MoTaV2O8 in Cm was studied in SevenNet-0 (machine-learned potential) (remark: doubtful: the cell and its end members may not have kept one structure), where its enthalpy of mixing ΔH_mix from the Cm end members MoV3O8 and MoTa3O8 equals -94.71 meV atom⁻¹.